First-principles data

baddeleyite (zirconia), N_O-N_O associate, charge +3, spin 1/2, on the O site with 3 Zr at a mean 2.09 Å and the O site with 3 Zr at a mean 2.09 Å, about C1 symmetry, nucleus: O with 4 Zr at 2.13 to 2.33 Å, 2.83 Å from the atom with the most spin; r²SCAN on HSE06 geometries (remark: in a test radical the isotropic part was over 25% off the all-electron value); isotropic ¹⁷O hyperfine constant A_iso -3.54 MHz; anisotropic ¹⁷O hyperfine coupling constant b (A∥ = a + 2b) -2.47 MHz
CH3CH(CH3)OH adsorbed on Mo(110) already carrying 10.7 F adatoms per square nanometre, in-plane cell area 1.12 nm²; rev-vdW-DF2 (remark: the layer has a lower arrangement that the search missed); Bader net charge Q_ads 0.13 e; change in work function due to adsorption -0.74 eV; largest harmonic frequency of the adsorbed species 3311 cm⁻¹
a shorted capacitor of polar (Pca21) Hf0.5Zr0.5O2 (001) on Ti-ended TiN(111) and under Nb-ended NbN(111), 8 cation planes thick, ordered alloy, rock-salt TiN and rock-salt NbN strained to fit the film, abrupt single-domain model, polarization counted from cubic fluorite, polarized toward the top interface; TASK on r²SCAN+rVV10 geometries (remark: the same calculation in HSE06 missed its lab check; an electrode reconstructed; electrons in the film probably pin an interface's barrier); electron SBH at the interface on the tail side of the polarization vector 1.07 eV; electron barrier Φ_e at the interface with positive bound polarization charge 0.37 eV; hole Schottky barrier height with polarization pointing away from the interface 4.25 eV; Φ_p (P pointing toward the interface) 4.95 eV
non-crystalline In–Ga–Zn oxide with [In]:[Ga]:[Zn] = 1:1:4, hydroxyl's O at an O vacancy holding two H (charge +2); r²SCAN ΔSCF (remark: a learned potential made the glass; some sites aren't minima in HSE06); O 1s binding energy shift scatter (1σ, 6 sites) 0.46 eV
bare Ir(111) slab, N atom (bonded to 2 C and Hf) of intact adsorbed HfCp(NMe2)3, 0.98 nm⁻² coverage; r²SCAN on r²SCAN+rVV10 geometries (remark: partly dissociated, with a bond stretched by over 18%); initial-state Bader charge of N (no core hole) -1.29 e
scandium trialuminide (Al3Sc) in Pm-3m, no. 221, random substitution of aluminum by indium, concentration 33% on the aluminum sublattice, 25.0 per 100 sites overall; DFT-PBEsol; g(E_F), electronic density of states per atom at the Fermi level 0.38 states/(eV atom)
single F atom inserted into amorphous Ta50N32O18, in one cell, at the highest saddle of the easiest endless path, with nearby atoms O 2.14, Ta 2.20, O 2.33, O 2.34, Ta 2.35, Ta 2.41 Å away, without zero-point energy; PBEsol on rescaled r²SCAN geometries (remark: not checked against measurements; a site's energy may be too low, if the glass itself settled; a cell of the glass isn't fully settled; the settled glass's own saddles weren't calculated, which makes the barrier unsure; a most stable site has a host atom moved to another place, and a lower one may have been missed; for H in metallic glasses such barriers are mostly above the measured ones; a learned potential made the glass); diffusion energy barrier 3.78 eV
the aqueous cleavage of the Si-Si bond of SiH(SiH3)2-SiH3 (a cluster model of silicon) by HF2⁻, 2 further explicit waters, etchant at 1 mol/L, associative path; ωB97M-V/SMD//B3LYP-D4 (remark: this method missed its lab check); ΔE_el(separated reactants → product complex) -100.4 kJ mol⁻¹
amorphous ternary oxide containing indium and zinc in a mole ratio of 1 to 1, nearest metal to an H on metal at an O vacancy holding two H (charge +2); r²SCAN ΔSCF (remark: not checked against measurements; a learned potential made the glass; some sites include a lasting rearrangement of the glass); In 3d binding energy shift scatter (1σ, 4 sites where the selected atom is In) 0.21 eV
amorphous Al2O3 film on amorphous InGa3Zn2O8, N on O's site with added H (charge +4; spin moment 2 μB; 0.4 Å into the amorphous InGa3Zn2O8 from the interface; nearest its centre are O at 1.3 Å, Al at 1.9 Å and O at 1.9 Å) in a stack; PBEsol on HSE06 geometries (remark: atoms' shifts narrowly missed their lab check; one small model of the interface; includes a wider rearrangement of the stack; an unsure alignment); initial-state shift in the 1s binding energy of one oxygen atom caused by the defect centered 2.9 Å away 1.11 eV; initial-state shift in the 1s binding energy of one oxygen atom caused by the defect centered 3.1 Å away 0.61 eV; initial-state shift in the 2p binding energy of one zinc atom caused by the defect centered 3.2 Å away 0.77 eV; initial-state shift in the 1s binding energy of one oxygen atom caused by the defect centered 3.3 Å away 0.70 eV; initial-state shift in the 1s binding energy of one oxygen atom caused by the defect centered 3.6 Å away 0.67 eV; initial-state shift in the 2p binding energy of one gallium atom caused by the defect centered 3.6 Å away 0.34 eV
F⁻-induced Sn–O bond scission in the SnO2 model cluster Sn(OH)3-OSn(OH)3 in water, 6 additional explicit water molecules, 1 M etchant, pathway in which the metal first binds the incoming group; ωB97M-V/SMD//B3LYP-D4 (remark: this method missed its lab check; rough, as its top isn't a saddle; the metal has fewer neighbors than in many solids, so may react far more easily than its film; the metal may hold too few waters; ωB97M-V's barriers on metals are below measured ones; forms with a further bridge, which can be much lower, were left out); gas-phase electronic energy term in the Gibbs free energy barrier ΔG‡ at 25 °C 101.9 kJ mol⁻¹; implicit-solvent correction to the activation free energy at 25 °C -45.2 kJ mol⁻¹; ZPE contribution to ΔG‡ at 25 °C -6.6 kJ mol⁻¹; thermal enthalpy contribution to the Gibbs free energy of activation at 25 °C 2.1 kJ mol⁻¹; ΔG‡ − ΔH‡ at 25 °C (entropic term, −TΔS‡) -6.2 kJ mol⁻¹
(111)-oriented germanium in which every top surface atom carries one H atom, etch step (*Ge)GeHCl2 + HF(g) + H2O(g) → *GeH + GeHCl2F(g) + H2O(g) (HF breaking the last Ge-Ge back bond, with H2O as the proton's relay), simulation cell of 1.25 nm²; transition-state theory on HSE06-D3(BJ)//r²SCAN+rVV10 with a ωB97M-V cluster correction (remark: r2SCAN+rVV10 missed its lab check on barriers; a lower path may exist); decadic logarithm of the barrier-crossing rate constant in s⁻¹ from the adsorbed state at 25 °C -23.6; decadic logarithm of the barrier-crossing rate constant in s⁻¹ from the adsorbed state at 250 °C -8.7; decadic logarithm of the barrier-crossing rate constant in s⁻¹ from the adsorbed state at 600 °C -0.8
O-covered InP(110) at a coverage of 12.2 O atoms/nm², starting from the clean surface, surface area of 1.47 nm² per cell; r²SCAN+rVV10 (remark: a rebuilt layer, which a real surface needn't reach); mean Bader net atomic charge of added oxygen atoms bonded to 1 indium and 1 phosphorus -1.50 e; mean O-In bond length for added O bonded to 1 In and 1 P 2.162 angstrom; mean d(O–P) for added O coordinated to 1 In and 1 P 1.525 angstrom
gas-phase dissociative electron attachment e⁻ + CuF(hfac) → Cu(hfac) + F⁻, hfac: hexafluoroacetylacetonato; r²SCAN-D4//ωB97X-D3(BJ) (remark: not checked against measurements); 0 K thermochemical limit for the reaction 0.78 eV
ordered Hf0.5Zr0.5O2 in Pc, no. 7, F_O-La_Hf associate, polar orthorhombic phase, Hf and Zr in alternate (001) planes, charge -1, spin 1/2, on the O site with 1 Hf and 2 Zr at a mean 2.11 Å, about C1 symmetry, nucleus: Zr with 6 O at 2.10 to 2.40 Å and 1 F at 2.16 Å, with the most spin; DD-PBE0 on HSE06 geometries (remark: not checked against measurements); quadrupolar coupling constant of ⁹¹Zr 23.9 MHz
non-crystalline In–Ga–Zn oxide with [In]:[Ga]:[Zn] = 1:1:2, O atom (bonded to 4 Zn; 3.08 Å from the defect) at interstitial H (charge +1; as a hydroxyl; nearest metals Zn at 2.4 Å, In at 2.6 Å, In at 2.7 Å, Zn at 2.9 Å and Zn at 3.0 Å); LAK on r²SCAN geometries (remark: such values missed their lab check; a learned potential made the glass); electric quadrupole coupling constant C_Q of the O-17 nucleus 2.39 MHz